Simulation summary

YCo4Ga (P6/mmm) by DFT (r2SCAN) => field gradient Vzz (Ga) 6.84 ×10²¹ V/m², field gradient's asymmetry (Ga) 0.42, quadrupole coupling size (Ga) 28.3 MHz, highest NQR line (Ga) 14.5 MHz
CaIr2Zn9 (I41/amd) by DFT (r2SCAN) => unscreened plasma energy of free electrons 3.71 eV, least unscreened plasma energy over polarisations 3.58 eV, lowest plasmon 13.09 eV, plasmonic quality −ε1/ε2 at 633 nm 0.47, sunlight absorbed by an opaque piece 33 %, daylight through a 10 nm film 24 %
CuSbOS (Pbcm) by DFT (r2SCAN) => electron density of states mass 0.82 m_e, effective density of conduction states at 300 K 1.8e+19 per cm³, distance to the next conduction band 0.23 eV, hole mass 2.7 m_e, hole density of states mass 4.0 m_e, effective density of valence states at 300 K 2e+20 per cm³
WCoPt2 (I4/mmm) by DFT (r2SCAN) => permittivity at 633 nm (ε1) 9.3, permittivity at 633 nm (ε2) 31
ScCo4Sn4Ge2 (I-42m) by DFT (r2SCAN) => elastic constant (C11) 218 GPa, elastic constant (C12) 63.9 GPa, elastic constant (C13) 80.7 GPa, elastic constant (C33) 248 GPa, elastic constant (C44) 68.4 GPa, elastic constant (C66) 31.3 GPa
Fe4Ni15Ru (P4/mmm) by DFT (r2SCAN) => electrons per atom (filled shells, Fe 3d) 6.6, band centre from the Fermi level (filled shells, Fe 3d) -3.84 eV, electrons per atom (filled shells, Ni 3d) 8.8, band centre from the Fermi level (filled shells, Ni 3d) -2.52 eV, electrons per atom (filled shells, Ru 4d) 7.4, band centre from the Fermi level (filled shells, Ru 4d) -3.42 eV
BaSrZnS3 (Pnma) by r2SCAN+rVV10 => hole mass (along c) 1.4 m_e, hole mass (along a) 1.5 m_e, hole mass (along b) 1.8 m_e
Fe2Ni5Ga (Fmmm) by DFT (r2SCAN) => states at the Fermi level 0.61 per eV per atom